DFT results

## monoclinic HfO2 in P21/c, Ba on Hf's site next to Ti on Hf's site, charge -3, spin 1/2, about C1 symmetry, nucleus: Ba with 8 O at 2.39 to 3.37 Å, part of the defect, 3.64 Å from the atom with the most spin
HSE06 results
remark: the isotropic part lacks core polarization
isotropic ¹³⁷Ba hyperfine coupling a: -1.87 MHz
anisotropic ¹³⁷Ba hyperfine parameter b (A∥ = a + 2b): -0.39 MHz